Calculated properties

crystal & space group & case & functional & remark & result \\
\hline
reaction Ni(tmeda)Cl* + AlH3Cl* → NiH(tmeda)Cl* + AlH2Cl* on Al-terminated NiAl(100) & - & tmeda: tetramethylethylenediamine & harmonic transition-state theory on r2SCAN+rVV10//rev-vdW-DF2 & the same calculation in rev-vdW-DF2 missed its lab check on barriers & 200 °C forward rate constant per site at unit coverages, log10(k/s⁻¹) 12.8; 300 °C forward rate constant per site at unit coverages, log10(k/s⁻¹) 12.8; 400 °C forward rate constant per site at unit coverages, log10(k/s⁻¹) 12.9; log10 of the backward rate constant in site⁻¹ s⁻¹ at 300 °C and unit coverages 11.2 \\
hafnium-doped wurtzite AlN (6.25% of the cation sites) with 2.08% compensating cation vacancies & - & (0001)-oriented film at +1% epitaxial strain, biaxial, one Al$_{44}$Hf$_3$N$_{48}$ special quasirandom structure, uniform switching through the hexagonal layered (h-BN-type) phase & HSE06 on r2SCAN+rVV10 geometries & not checked against measurements & switching barrier E$_b$ 285.3 meV per formula unit \\
reaction [TiCl(H$_2$O)$_5$]²⁺ ⇌ [TiCl(OH)(H$_2$O)$_4$]⁺ + H⁺ in aqueous solution & - & - & ωB97M-V/SMD//B3LYP-D4 with 12 explicit outer waters & this method missed its lab check; the method's mean absolute error on like measurements is 1.6 log units & acidity constant pK_a at 25 °C 0.2; ΔG°_rxn(25 °C) 0.9 kJ mol⁻¹ \\
gas-phase dissociative ionization e⁻ + MnEt(CO)4 → MnEt(CO)3 + CO⁺ + 2 e⁻ & - & - & r2SCAN-D4//ωB97X-D3(BJ) & not checked against measurements & E$_{th}$ (thermochemical, 0 K) 15.51 eV \\
aqueous-phase hydrolysis of the In-As linkage by H$_3$O⁺ in the In(OH)$_2$(H$_2$O)-AsH$_2$ cluster representing InAs & - & hydrolytic pathway, 1 M etchant, 2 added explicit waters & ωB97M-V/SMD//B3LYP-D4 & this method missed its lab check; includes the metal's uptake of water; the metal may hold too few waters & ΔE$_{elec}$ of the reactant complex vs. separated reactants -118.1 kJ mol⁻¹; electronic energy of the first transition state relative to the separated reactants (3 H transfers) -0.8 kJ/mol; electronic energy of the intermediate relative to the separated reactants (with the bond whole and no new group other than water on the metal) -63.4 kJ/mol; relative electronic energy of TS2 (In-As scission, separated reactants as zero) -41.4 kJ mol⁻¹; ΔE$_{elec}$ of the product complex vs. separated reactants -52.6 kJ mol⁻¹ \\
Sc(Me-amd)Cp2 adsorbed on Al/Sc-terminated Al3Sc(111) precovered with 2.0 Me-amd per nm² & - & 2.03 nm² cell, Me-amd: N,N'-dimethylacetamidinate & rev-vdW-DF2 & this method missed its lab check on clean surfaces; it binds differently on the clean surface & change in adsorption energy relative to the clean surface (positive = weaker binding) 0.42 eV \\
P vacancy near the pseudomorphic In$_{0.5}$Ga$_{0.5}$P/GaAs(001) interface & - & d$_{int}$ = 0.7 Å in In$_{0.5}$Ga$_{0.5}$P (interface #1), 1NN shell: 3 Ga, 1 In & HSE06 & one site in one model; includes a wider rearrangement of the stack; not converged with the cell's size; this method missed its lab check & U_eff (q = -2) -0.03 eV \\
RhSi & Pnma, orthorhombic & vacancy-mediated Ag diffusion, Rh-substitutional, in a pair with V_Rh, axes chosen so that c > a > b & RPBE on r2SCAN geometries & not checked against measurements; an upper bound; activation energies built on it missed their lab check & diffusion barrier along [010] 2.84 eV; upper-bound migration barrier for diffusion in the (001) plane 2.96 eV; upper bound on the migration barrier for three-dimensional diffusion 3.13 eV; peak energy of the highest impurity–vacancy exchange step, measured from the most strongly bound impurity–vacancy pair 2.10 eV \\
aqueous-phase [WO(C$_4$H$_4$O$_6$)(OH)(H$_2$O)] & - & distorted square pyramidal, doublet, ligand bound by 1 alcohol O and 1 carboxyl O, protonated at alcohol O and carboxyl O; ligand, in any protonation state: L-tartrate & B3LYP-D4/C-PCM with no outer waters & - & highest harmonic frequency 3779 1/cm \\
HfZrO$_4$ & Pc, monoclinic & W–vacancy defect pair (W$_{\mathrm{Hf}}$–V$_{\mathrm{Zr}}$), polar orthorhombic phase, Hf and Zr in alternate (001) planes, charge -1, spin 1/2, about C1 symmetry, nucleus: Hf with 7 O at 2.01 to 2.29 Å, 2.12 Å from the atom with the most spin & HSE06 & this charge is never the stable one; the isotropic part lacks core polarization & hafnium-177 hyperfine interaction tensor eigenvalue closest to zero -21.4 MHz; intermediate-magnitude principal value of the ¹⁷⁷Hf hyperfine tensor -22.5 MHz; ¹⁷⁷Hf principal hyperfine coupling constant (largest in magnitude) -24.0 MHz \\
WZ AlN(0001) between (0001)-oriented ruthenium plates with no voltage across them & - & 8 cation planes thick, hcp Ru strained to fit the film, abrupt single-domain model, with 1 N added for each outermost cation at its top interface, at the bottom electrode & PBEsol on r2SCAN+rVV10 geometries & the same calculation in r2SCAN+rVV10 missed its lab check; includes any change in the interface's bonding & change in the interfacial barrier E$_C$ − E$_F$ on ferroelectric switching (P away from minus toward the electrode) -0.11 eV \\
OH-terminated m-ZrO$_2$($\bar{1}$11) (4.5 bridging OH nm⁻²) & - & C atom (in C6H4N3; bonded to N and 2 C; one of 2 alike) of reacted benzotriazole (split into C6H4N3 (on Zr) and H (on O)), at a coverage of 0.75/nm² & r2SCAN ΔSCF on r2SCAN+rVV10 geometries & not checked against measurements; other products may be lower & core-level C 1s binding-energy shift (relative to C bonded to N and 2 C in gaseous benzotriazole, a mean over 2 such atoms) -1.28 eV; initial-state part of the C 1s shift (relative to C bonded to N and 2 C in gaseous benzotriazole, a mean over 2 such atoms) -0.11 eV; final-state (screening) part of the C 1s shift (relative to C bonded to N and 2 C in gaseous benzotriazole, a mean over 2 such atoms) -1.17 eV \\
silanol-terminated SiO$_2$ (α-cristobalite, (101) face) with 4.9 single ≡Si–OH sites per nm² & - & C atom (in C9H21HfO3; bonded to H, O and 2 C; one of 3 alike) of the adsorbed product of the step O-H* + Hf(OiPr)4 → O-Hf(OiPr)3* + iPrOH, at a coverage of 0.61/nm² & r2SCAN ΔSCF on r2SCAN+rVV10 geometries & not checked against measurements; the product may have lower forms & core-level C 1s binding-energy shift (relative to C bonded to H, O and 2 C in gaseous Hf(OiPr)4) 0.09 eV \\
Ti$_2$AlC & P6$_3$/mmc, hexagonal & F at a vacancy trap on the Al sublattice, F coordination: 3 Ti, incl. E$_f$(V_Al) vs. elemental Al, F source: F$_2$ gas & RPBE on rescaled r2SCAN geometries & not checked against measurements & solution energy without ZPE correction -1.49 eV; solution energy E$_{sol}$ with r²SCAN ZPE -1.46 eV \\
AlN & - & Ca–vacancy defect pair (Ca$_{\mathrm{Al}}$–V$_{\mathrm{N}}$), charge -1, spin 1/2, about C1 symmetry, nucleus: Ca with 4 N at 2.20 to 2.95 Å, part of the defect, 2.94 Å from the atom with the most spin & HSE06 & - & ⁴³Ca quadrupolar coupling constant C$_Q$ 1.44 MHz; η 0.22; site spin magnetisation (Voronoi-cell integration) 0.138 electrons; PAW-sphere s spin population of the atom 0.003 electrons; p-orbital spin population in the atom's PAW sphere 0.005 electrons; d-orbital spin population in the atom's PAW sphere 0.067 electrons \\
amorphous gallium-zinc oxide (1:2 Ga:Zn) & - & Zn atom (neighbours O at 1.96, 2.07 and 2.09 Å; H at 1.82 Å; nearest metal Zn at 2.66 Å; 1.48 Å from the defect) at an O vacancy holding one H (charge 0; as H on metal; the missing O was bonded to 4 Zn; nearest metals Zn at 1.5 Å, Zn at 1.6 Å, Zn at 1.8 Å, Zn at 2.4 Å and Zn at 3.5 Å) & LAK on r2SCAN geometries & a learned potential made the glass; this form is never the stable one in HSE06 & integrated s spin density within the atom's PAW sphere 0.017 electrons; p-orbital spin population in the atom's PAW sphere 0.035 electrons; d-orbital spin population in the atom's PAW sphere 0.024 electrons \\